Calculated properties

Co2NiSi6 (space group Immm) was studied in DFT-PBEsol, where its unit-cell parameter a equals 3.767 Å, its lattice parameter b equals 5.328 Å, its lattice parameter c equals 11.29 Å, its ρ equals 5.059 g cm⁻³, its average nearest-neighbor distance ⟨d_NN⟩ equals 2.297 Å and its shortest interatomic contact equals 2.291 Å.

Within DFT-PBEsol, a (11-20)-oriented surface of magnesium indium antimonide (Mg4InSb) (space group R-3m) (4.8 Å thick film) is found to have an average nearest-neighbor distance ⟨d_NN⟩ of 2.817 Å, a slab thickness d between the centres of the outermost atoms of 2.819 Å and a shortest interatomic contact of 2.761 Å.

A (0001)-oriented surface of ordered Sn0.5Ge0.5 (space group R-3m) (H-terminated 21.5 Å slab) was studied in DFT-PBE, where its ionisation energy equals 4.6 eV.

Br substituting for Se (site 2 of 2) in Al4TeSe2S (space group P3m1) (1 in 8) was studied in PBE+D3(BJ), where its unit-cell parameter a equals 3.774 Å, its lattice parameter c equals 16.36 Å, its mean distance between the dopant and its 3 nearest neighbours equals 2.722 Å and its ΔV_atom/V_atom equals 0.157 %.